First-principles data

zinc-blende HgSe [F-43m], Mn substituting for Hg, 1 in 16 / r2SCAN / net spin magnetization integrated over the cell 4.926 Bohr magnetons / largest on-site spin moment 4.407 Bohr magnetons